Calculated properties

TASK on r²SCAN geometries predicts that GaP (space group F-43m) doped with 3.9×10²⁰ cm⁻³ Be occupying 1.56% of the Ga sublattice (periodic array of neutral dopants, at the undoped r2SCAN lattice, no spin-orbit coupling) (remark: not checked against measurements) has a L-valley energy relative to the conduction band minimum in the undoped host of 0.232 eV, a doping shift ΔEL − ΔEc of the CB valley at L relative to the band edge of -0.002 eV, a Γ-valley energy relative to the conduction band minimum in the undoped host of 0.797 eV and a Γ-valley energy relative to the conduction band edge (doped minus undoped) of -0.008 eV.
r2SCAN meta-GGA predicts that GaP (F-43m) with Be on 6.25% of the Ga sites (1.5×10²¹ cm⁻³) (periodic array of neutral dopants, at the undoped r2SCAN lattice, no spin-orbit coupling) (remark: not checked against measurements) has a L-valley energy relative to the conduction band minimum in the undoped host of 0.186 eV, a doping shift ΔEL − ΔEc of the CB valley at L relative to the band edge of -0.002 eV, a Γ-valley energy relative to the conduction band minimum in the undoped host of 0.485 eV and a Γ-valley energy relative to the conduction band edge (doped minus undoped) of 0.010 eV.
LAK on r²SCAN geometries predicts that SiGe (space group F-43m) doped with 3.7×10²⁰ cm⁻³ S occupying 1.56% of the Ge sublattice (ordered alloy, periodic array of neutral dopants, at the undoped r2SCAN lattice, site symmetry -43m, no spin-orbit coupling) (remark: not checked against measurements; another form is close in energy, and other methods may prefer it; its carriers are neither clearly free nor bound) has a L-valley energy relative to the conduction band minimum in the undoped host of 0.451 eV.
TASK on r²SCAN geometries predicts that In-substituted ZnTe (F-43m, Zn-site dopant fraction 6.25%, dopant concentration 1.1×10²¹ cm⁻³) (periodic array of neutral dopants, at the undoped r2SCAN+rVV10 lattice, no spin-orbit coupling) (remark: not checked against measurements) has a L-valley energy relative to the conduction band minimum in the undoped host of 0.263 eV.
LAK on r²SCAN geometries gives GaSb (space group F-43m) doped with 5.5×10²⁰ cm⁻³ P occupying 3.12% of the Sb sublattice (periodic array of neutral dopants, at the undoped r2SCAN+rVV10 lattice, no spin-orbit coupling) (remark: not checked against measurements) a L-valley energy relative to the conduction band minimum in the undoped host of 0.126 eV, a doping shift ΔEL − ΔEc of the CB valley at L relative to the band edge of 0.041 eV, an energy separation of the Δ valley at 0.81 ΓX from the conduction band edge in the undoped material of 0.455 eV and an energy shift upon doping of the conduction valley at 0.81 of the Γ–X distance, measured from the band edge of 0.072 eV.